According to GGA-PBEsol, ordered Ta0.5Nb0.5P in Pmma has a bulk modulus of 194 GPa.

At the PBE+D3(BJ) level, 2H-PbI2 in P-3m1 shows a lowest optical phonon at the zone centre (negative if imaginary) of 61.25 cm⁻¹, a mean electronic relative permittivity of 6.270 and a long-wavelength refractive index (mean over directions) of 2.504. In experiments on it, the electronic permittivity is 5.9 (along c, infrared reflectivity) and the refractive index is 2.7.

At the GGA-PBEsol level, Pb2Ta2Ca in P4/nmm shows an energy of formation of 0.62 eV/atom.

At the r²SCAN level, VYBa2O6 in Fm-3m shows a largest spin moment on one atom of 0.000 μB.

According to GGA-PBE, MgZnSe2 in R-3m (+2% uniaxial strain along [0001]) (remark: doubtful: the gap is so narrow that the bands may be inverted) has a mean electron mass of 0.21 m_e.

At the GW (G0W0@PBE) level, shandite-type SnInCo3S2 shows a calculated band gap of 0.52 eV.

According to PBE0@PBE, Y2NBr3 in Ibam (at 4.5 GPa) has a calculated smallest direct gap of 5.080 eV.

According to PET-OMat-S (machine-learned potential), NiNbSi in F-43m has an energy of formation of -0.38 eV/atom.